* InPd2SiSr (P4/nmm), neutral palladium self-interstitial, 30-atom cell, chemical potentials of the pure elements: rev-vdW-DF2 (remark: doubtful: it includes the strain energy of another functional's geometry) formation energy 1.0 eV
* BiPd6Ta (P4/mmm), neutral antisite palladium on the bismuth sublattice, 32-atom cell, chemical potentials of the pure elements: r2SCAN formation energy -0.4 eV
* Ca2O5Te (C2/c), neutral antisite tellurium on the calcium sublattice, 32-atom cell, chemical potentials of the pure elements: PBEsol formation energy 6.2 eV
* KTlCl2 (P4/mmm), neutral Tl vacancy, 32-atom cell, from the pure elements: PBEsol formation energy 1.9 eV
* C3OTi4 (Cmmm), neutral vacancy on the carbon sublattice (site 1 of 2), 32-atom cell, chemical potentials of the pure elements: PBEsol formation energy 1.8 eV
* RbSnCl3 (R-3), neutral Rb vacancy, 30-atom cell, from the pure elements: PBEsol (remark: doubtful) formation energy 3.9 eV
* PtGaSi (P4/nmm), neutral Si-on-Ga antisite, 24-atom cell, from the pure elements: PBEsol formation energy 0.1 eV
* O4SbSc (I41md), neutral antisite scandium on the antimony sublattice, 24-atom cell, chemical potentials of the pure elements: HSE06 (remark: doubtful: it includes the strain energy of another functional's geometry) formation energy -1.7 eV
* Mo2Se5Ta2Te3 (P1), neutral vacancy on the molybdenum sublattice (site 1 of 2), 24-atom cell, chemical potentials of the pure elements: TM (remark: doubtful: it includes the strain energy of another functional's geometry) formation energy 3.9 eV
* HfN3NbTa (P3m1), neutral oxygen interstitial, 48-atom cell, chemical potentials of the pure elements: SOGGA (remark: doubtful: it includes the strain energy of another functional's geometry) formation energy 0.4 eV
* SSe2TeW2 (P3m1), neutral vacancy on the selenium sublattice (site 1 of 2), 24-atom cell, chemical potentials of the pure elements: SevenNet-0+D3(BJ) (machine-learned potential) formation energy 2.9 eV
* CuGePSe (R3m), neutral antisite selenium on the copper sublattice, 28-atom cell, chemical potentials of the pure elements: PET-OMat-S (machine-learned potential) formation energy 2.2 eV
* LaNbSi3 (P63/mmc), neutral vacancy on the niobium sublattice, 30-atom cell, chemical potentials of the pure elements: PBEsol formation energy 3.1 eV
* Cs3F6Rh (R-3), neutral vacancy on the fluorine sublattice, 30-atom cell, chemical potentials of the pure elements: HSE06 (remark: doubtful: it includes the strain energy of another functional's geometry) formation energy 4.1 eV
* LaZr2NbO8 (I-4), neutral Li interstitial, 24-atom cell, from the pure elements: HSE06 (remark: doubtful: it includes the strain energy of another functional's geometry) formation energy 0.5 eV
* V3W (Fm-3m), neutral vacancy on the tungsten sublattice, supercell of 32 atoms, under tungsten-rich conditions: HSE06 (remark: doubtful: it includes the strain energy of another functional's geometry) formation energy 3.3 eV
* AgCo4Ni3 (P2/m), neutral antisite nickel on the silver sublattice, 32-atom cell, chemical potentials of the pure elements: PBEsol formation energy -1.2 eV
* GaLaRh (P63/mmc), neutral vacancy on the rhodium sublattice, 24-atom cell, chemical potentials of the pure elements: SevenNet-l3i5 (machine-learned potential) formation energy 1.3 eV
* F6GeSr (R-3), neutral fluorine self-interstitial, 32-atom cell, chemical potentials of the pure elements: SevenNet-0 (machine-learned potential) formation energy -0.1 eV
* As2GaIn3N2 (Cmm2), neutral vacancy on the nitrogen sublattice, 32-atom cell, chemical potentials of the pure elements: LDA (remark: doubtful: it includes the strain energy of another functional's geometry) formation energy 0.6 eV
* Hf3N2Sc (P-3m1), neutral hydrogen interstitial, 36-atom cell, chemical potentials of the pure elements: PBEsol formation energy -1.2 eV
* AlGaN3Sc (Cmc21), neutral hydrogen interstitial, 24-atom cell, chemical potentials of the pure elements: HSE06 (remark: doubtful: it includes the strain energy of another functional's geometry) formation energy 2.1 eV
* Nb2Sn (I4/mmm), neutral vacancy on the tin sublattice, supercell of 27 atoms, under niobium-rich conditions: PET-OMAD-S (machine-learned potential) formation energy 2.9 eV
* Ga3Mg3Zr2 (Pmmm), neutral vacancy on the magnesium sublattice (site 2 of 3), 32-atom cell, chemical potentials of the pure elements: PBEsol formation energy 1.3 eV